[HSE06] wurtzite aluminum nitride, Y–Mg defect pair (Y_Al–Mg_Al), charge 0, spin 1/2, about Cs symmetry, nucleus: Al with 4 N at 1.85 to 1.88 Å, 1.87 Å from the atom with the most spin, mean of 2 alike (remark: the isotropic part lacks core polarization): smallest-magnitude principal value of the ²⁷Al hyperfine tensor = -24.7 MHz, ²⁷Al principal hyperfine constant A_ii (middle in magnitude) = -26.7 MHz, largest-magnitude principal value of the ²⁷Al hyperfine tensor = -27.5 MHz
[HSE06] alpha-Al2O3 in R-3c, Ca on Al's site, charge 0, spin 1/2, about C1 symmetry, nucleus: Al with 6 O at 1.85 to 1.97 Å, 2.85 Å from the atom with the most spin (remark: the isotropic part lacks core polarization): smallest-magnitude principal value of the ²⁷Al hyperfine tensor = -9.37 MHz, ²⁷Al principal hyperfine constant A_ii (middle in magnitude) = -11.2 MHz, largest-magnitude principal value of the ²⁷Al hyperfine tensor = -11.9 MHz